Calculated properties

Calculations on SiH3Cl on tetragonal WSi2(112), Si-terminated, precovered with CO (9.6 nm⁻²) (cell cross-section 1.24 nm^2) with RPBE//rev-vdW-DF2 (remark: the same calculation in rev-vdW-DF2 missed its lab check on clean surfaces; the surface itself rearranges; the layer rearranges into a lower form than its reference; an adsorbed state may be short-lived; the layer has a lower arrangement that the search missed; the search may have missed a lower arrangement of the layer; may include a further rebuilding of the surface; the layer is metastable) yield an E_ads (negative if bound) of 0.52 eV and an adsorption energy penalty vs. the clean surface (positive = weaker binding) of 0.38 eV.

Calculations on HCHO adsorbed on Mo(110) precovered with 2.9 (CH3)3CN per nm² (1.75 nm² cell) with optB88-vdW//rev-vdW-DF2 (remark: the same calculation in rev-vdW-DF2 missed its lab check on clean surfaces) yield an E_ads (negative if bound) of -2.12 eV.

Calculations on Al(EtCp)Cl2 adsorbed on Al-terminated Ni2Al3(10-11) with rev-vdW-DF2 (remark: this method missed its lab check) yield an E_ads (negative if bound) of -2.52 eV and a reaction energy to form it from solid aluminum and gaseous CH4, HCl and H2 of 2.20 eV.

Calculations on Ni(CO)4 adsorbate on delta-Ni2Si(100) indexed with b < a < c, Ni termination, precovered with Si at 13.4 nm⁻² (cell cross-section 1.05 nm^2) with rev-vdW-DF2 (remark: this method missed its lab check on clean surfaces; the surface itself rearranges) yield an E_ads (negative if bound) of -1.10 eV.